According to LAK on r2SCAN geometries, an O vacancy (charge +1; the missing O was bonded to 2 In, 1 Ga and 1 Zn; nearest metals In at 1.8 Å, In at 2.1 Å, Ga at 2.1 Å, Zn at 2.7 Å and In at 3.1 Å) in a-InGaZnO4 (remark: not checked against measurements; a learned potential made the glass) has a standard deviation of the full EPR spectrum due to In, Ga and H hyperfine splittings of 286.2 mT, an overall ESR hyperfine broadening from In, Ga and H nuclei (standard deviation σ, single dominant nucleus excluded) of 119.7 mT and an effective fraction of the ~170-atom cell over which the spin is delocalised (participation ratio) of 0.055.